Computed values

| Crystal | Symmetry | Theory | Hole effective mass mh* at 20° from the (001) normal [m0] | Effective hole mass parallel to b [m0] | Hole effective mass along [10−1] [m0] |
|---|---|---|---|---|---|
| Ac₂CdTcO₆ | C2/m | r²SCAN | 2.7 | 7.4 | 17 |